DFT results

## AlN(10-10), with one NH2 on each top Al and one H on each top N, band of the Mo-Cl stretch of Cl bonded to Mo (one mode per cell) at the reacting site after the step N-H* + MoO2Cl2 → N-MoO2Cl* + HCl, 0.9 nm² cell
DFT-PBEsol results
remark: not checked against measurements; the product may have lower forms; less sure, as it couples to atoms that were held; rough, from few k-points
sum of the two in-plane components of the infrared intensity per cell: 140 km/mol

## amorphous Al$_{2}$O$_{3}$ with 7.2 F atoms/nm², surface Al atom (bonded to F and 4 O, and to Cl of the adsorbate; 1.8 Å below the adsorbate-free surface's top heavy atom) beside intact adsorbed SiH2Cl2, 0.90 nm⁻² coverage
r2SCAN ΔSCF on r2SCAN+rVV10 geometries results
remark: its lab check passed, but had no case like this; one small patch, and a learned potential made the glass; the surface is metastable, as it has a lower form
Al 2p3/2 binding energy shift relative to the substrate peak: 0.74 eV
initial-state component of the Al 2p3/2 binding energy shift with respect to the substrate line: 0.70 eV
screening component of the substrate-referenced aluminum 2p3/2 binding-energy shift: 0.04 eV

## chd adsorbed on Si-terminated Mo5Si3(110), chd: 1,3-cyclohexadiene
r2SCAN+rVV10//rev-vdW-DF2 results
remark: the same calculation in rev-vdW-DF2 missed its lab check on binding energies
adsorption Gibbs free energy ΔG$_{ads}$(T, p) at T = 200 °C and p = 10 Pa, harmonic approximation: -0.60 eV
adsorption Gibbs free energy ΔG$_{ads}$(T, p) at T = 300 °C and p = 10 Pa, harmonic approximation: -0.31 eV
adsorption Gibbs free energy ΔG$_{ads}$(T, p) at T = 400 °C and p = 10 Pa, harmonic approximation: -0.02 eV

## amorphous phase of InGaZnO$_{4}$ (270 K/ps quench), O atom (bonded to 2 In, 1 Ga and 1 Zn at 1.92 to 2.28 Å), undefected host, quenched structure no. 8
HSE06 on r2SCAN geometries results
remark: such values missed their lab check; a learned potential made the glass
¹⁷O quadrupole coupling constant (C_Q): 3.10 MHz

## the aqueous conversion of [Ti(C7H4O3)(OH)2(H2O)2] (distorted octahedral, singlet, ligand bound by 1 carboxyl O and 1 phenolic O) to [Ti(C7H5O3)(OH)3] (trigonal bipyramidal, singlet, ligand bound by 1 carboxyl O and 1 phenolic O, protonated at carboxyl O), balanced by liquid water; ligand, in any protonation state: salicylate
r2SCAN-D4/SMD//B3LYP-D4 with no outer waters results
remark: not checked against measurements
standard ΔG at 25 °C: 9.4 kJ/mol

## otherwise H-covered Ge(110), band of the Ge-Si stretch of SiH2 bonded to C and Ge (one mode per cell) at the reacting site after the step SiH3CH3(g) → SiH2CH3* + H* (at two bonded surface atoms (bare Ge and bare Ge)), 1.4 nm² cell
rev-vdW-DF2 results
remark: the product may have lower forms
harmonic vibrational wavenumber ν̃: 324 cm^-1

## first transition state in the aqueous cleavage of the Si-O bond of Si(OH)F2-OH by water, 3 further explicit waters, in pure water, associative path; at this point: Si-O forms
ωB97M-V/SMD//B3LYP-D4 results
Wiberg bond order between the central Si and the leaving O: 0.80
IAO partial charge of the central Si: 2.01 e
IAO-derived partial atomic charge on the O being displaced: -0.93 e
WBI(Si–O, forming): 0.20

## Ga-doped zinc-blende AlN (66.7% of cations replaced), fully relaxed, single Ga$_{32}$Al$_{16}$N$_{48}$ SQS
DFT (r2SCAN) results
cell parameter a: 4.455 Å

## Al1 Ni1 [No. 221], isolated 0.72 nm thick (100) slab, 5 atomic layers, Al-terminated on both sides, ordered H adlayer of 6.1 atoms/nm² on the top surface, T = 300 K, transport along [010]
PBEsol on rescaled r2SCAN geometries results
remark: not checked against measurements
conductance per unit width in the ballistic limit: 7.39 G₀/nm
area-normalized ballistic conductance: 0.800 ×10¹⁵ S/m²
ballistic conductance per unit area relative to bulk: 0.804
conductivity relative to bulk at the same constant relaxation time: 0.871

## BH$_{2}$OC(CH$_{3}$)(CHC(CH$_{3}$)(O)) surface species on Mo(111)
detailed balance with unit sticking on RPBE//rev-vdW-DF2 results
remark: the same calculation in rev-vdW-DF2 missed its lab check on binding energies
base-10 logarithm of the desorption rate constant in s⁻¹ at 200 °C: 5.6
base-10 logarithm of the desorption rate constant in s⁻¹ at 300 °C: 7.9
base-10 logarithm of the desorption rate constant in s⁻¹ at 400 °C: 9.5

## Mg-decorated Σ3(112)/[1$\bar{1}$0] STGB in fcc-Cu, substitutional at Cu site, 3.19 solute atoms/nm²
DFT (r2SCAN) results
shortest Mg-Cu contact: 2.50 Å
Bader charge of the Mg solute: 1.59 e
solute-induced expansion normal to the boundary (relative to the clean boundary): 0.22 Å

## trigonal Te [P3121], Si on Te's site, with the pure elements as reservoirs
r2SCAN+rVV10 with HSE06 band edges results
remark: an unsure finite-size correction; not checked against measurements
defect formation energy with E$_{F}$ halfway between the VBM and CBM: 1.04 eV
thermodynamically stable charge state at E$_{F}$ = E$_{VBM}$ + E$_{g}$/2: -2 e